First-principles data

Formula, Space group, System, Theory, Remark, Photon energy at which absorption reaches 1 per μm [eV]
In3VO6, Ia-3, "gap: own, wavelength: 589, thickness: 30", "r2SCAN+U with independent particles and r2SCAN+U's gap, where absorption reaches 1 per μm", 1.50 eV above the gap, 2.70